First-principles data

## aluminum nitride, N-on-Al antisite (NAl), charge state +2, C_3v symmetry
PBEsol at r2SCAN's lattice results
mean distance from N to 4 N neighbours (for the defect's N): 1.548 Å